{"compound": "a-GaZnO (Ga:Zn = 5:1)", "system": "O atom (neighbours Ga at 1.87 Å (which has 4 O), Ga at 1.88 Å (4 O), Zn at 1.93 Å (4 O); 2.53 Å from the defect) at an O vacancy (charge 0; the missing O was bonded to 2 Ga and 1 Zn; nearest metals Ga at 1.6 Å, Ga at 1.6 Å, Zn at 2.3 Å, Ga at 2.9 Å and Ga at 3.2 Å)", "method": "r2SCAN with a full core hole", "remark": "such values missed their lab check; a learned potential made the glass", "O K-edge absorption onset shift relative to the same atom without the defect [eV]": 0.13, "centre-of-gravity shift of the O K-edge absorption spectrum with respect to the same atom in the defect-free cell [eV]": -0.09}
{"compound": "amorphous In-Zn oxide (In:Zn = 5:1)", "system": "O atom (neighbours In at 2.08 Å (which has 5 O), In at 2.12 Å (5 O), In at 2.15 Å (6 O); 3.88 Å from the defect) at an O vacancy (charge 0; the missing O was bonded to 3 In; nearest metals In at 1.6 Å, In at 1.7 Å, In at 2.0 Å and In at 3.8 Å)", "method": "LAK with a full core hole on r2SCAN geometries", "remark": "such values missed their lab check; a learned potential made the glass", "O K-edge absorption onset shift relative to the same atom without the defect [eV]": -0.13, "centre-of-gravity shift of the O K-edge absorption spectrum with respect to the same atom in the defect-free cell [eV]": 0.35}
{"compound": "a-GaZnO (Ga:Zn = 1:1)", "system": "O atom (neighbours Ga at 1.86 Å (which has 4 O), Ga at 1.94 Å (3 O), Zn at 1.94 Å (4 O); 3.08 Å from the defect) at an O vacancy (charge 0; the missing O was bonded to 1 Ga and 2 Zn; nearest metals Ga at 1.4 Å, Zn at 1.6 Å, Zn at 2.2 Å, Ga at 3.1 Å and Ga at 3.5 Å)", "method": "LAK with a full core hole on r2SCAN geometries", "remark": "such values missed their lab check; a learned potential made the glass", "O K-edge absorption onset shift relative to the same atom without the defect [eV]": -0.78, "centre-of-gravity shift of the O K-edge absorption spectrum with respect to the same atom in the defect-free cell [eV]": -0.09}
{"compound": "non-crystalline In–Ga–Zn oxide with [In]:[Ga]:[Zn] = 2:3:1", "system": "O atom (neighbours Zn at 1.91 Å (which has 4 O), In at 2.09 Å (5 O), In at 2.11 Å (5 O); 2.46 Å from the defect) at an O vacancy (charge 0; the missing O was bonded to 2 In and 1 Ga; nearest metals Ga at 1.5 Å, In at 1.7 Å, In at 2.5 Å, Ga at 2.8 Å and Zn at 3.1 Å)", "method": "r2SCAN with a full core hole", "remark": "such values missed their lab check; a learned potential made the glass", "O K-edge absorption onset shift relative to the same atom without the defect [eV]": 0.08, "centre-of-gravity shift of the O K-edge absorption spectrum with respect to the same atom in the defect-free cell [eV]": -0.20}